DFT (LDA) predicts that tetragonal GaIn3Lu4 [P4/mmm, #123] has a density of states N(E) averaged over approximately EF ± 0.2 eV of 0.744 states/eV per atom. DFT (r2SCAN) predicts that SrAg2Pt [Cmcm] (on the lattice of SrMg2Pt) has a ⟨dNN⟩ of 2.863 angstrom and a ⟨dNN⟩ (Ag site, 6-fold coordination) of 2.887 angstrom. DFT (r2SCAN) predicts that MgAu4As2 [P42/mnm] (remark: doubtful: it relaxed to a cell whose proportions differ from the given one's by over 8%) has a volume of 21.0 Å3/atom. DFT (r2SCAN) predicts that orthorhombic CoFe2Ni5 [Pmmm, #47] has a density of states N(E) averaged over approximately EF ± 0.2 eV of 0.427 states/eV per atom, a spin polarisation in the vicinity of the Fermi level of -34.07 % and a maximum site-projected spin moment of 3.059 μ_B. PET-OMat-S (machine-learned potential) gives hexagonal Ge2RuSn3Y3 [P-62m, #189] (-0.75% strain applied along the [1-100] axis) a total energy per atom referenced to zero strain of 0.036 meV per atom and a uniaxial stress σ (positive in tension) of -0.071 GPa. ωB97X predicts that IAtCl2 [P-1] (at 0.5 GPa) has a calculated lowest direct band-gap energy E_dir of 5.425 eV. TM predicts that orthorhombic CuMg2Zr [Cmcm, #63] (remark: doubtful: it includes the strain energy of another functional's geometry) has an energy relative to the I4/mmm phase of 87.09 meV per atom. DFT (r2SCAN) predicts that rhombohedral Bi6O8Te [R-3, #148] (remark: doubtful) has a reciprocal of the direction-averaged inverse hole effective mass of 1.342 m_e. DFT (r2SCAN) predicts that monoclinic CoNiSi2 [P2_1/m, #11] has an E_form of -0.38 eV per atom. DFT (PBEsol) predicts that trigonal Hg5PbS2Te4 [P3m1, #156] has a crystallographic density Dx of 7.507 g/cm³, a ⟨dNN⟩ of 2.727 angstrom, a cell parameter a of 4.450 angstrom, a c lattice constant of 23.02 angstrom and a ⟨dNN⟩ (Pb site, 4-fold coordination) of 3.107 angstrom. rev-vdW-DF2 predicts that Zr2S3Se [C2/m] has a reciprocal of the direction-averaged inverse hole effective mass of 0.318 m_e. DFT (r2SCAN) predicts that Ta3Nb2W3 [Immm] has an E_form of -0.07 eV per atom. r2SCAN+D3(BJ) predicts that monoclinic Pt3Se7TeTi [Cm, #8] has a cell parameter a of 11.62 angstrom, a b of 7.389 angstrom, a c lattice constant of 8.437 angstrom, a crystallographic density Dx of 8.046 g/cm³, a ⟨dNN⟩ of 2.496 angstrom and a conventional-cell β of 131.5 °. DFT (LDA) predicts that Bi2S2Se [Pnnm] has a calculated energy band gap of 0.68 eV. PET-OMat-S (machine-learned potential) gives trigonal N3Y2 [P-3m1, #164] (remark: doubtful: it relaxed to a cell whose proportions differ from the given one's by over 8%) an E_form of -0.61 eV per atom. DFT (r2SCAN) predicts that trigonal NaP2TlZn2 [P-3m1, #164] has a B0 of 47 GPa.